crystal  method  shortest cobalt-cobalt bond from adsorbate to surface [Å]  shortest C–Co bond length between adsorbate and surface [Å]  shortest O–Co bond length between adsorbate and surface [Å]  max. Co-C bond length (adsorbate) [Å]  maximum C–C bond distance in the adsorbate [Å]  max. Co-O bond length (adsorbate) [Å]
Co(CH$_2$CCH$_2$)(CO)$_3$ on Co(0001)  rev-vdW-DF2  2.39  1.83  2.19  1.95  1.47  2.11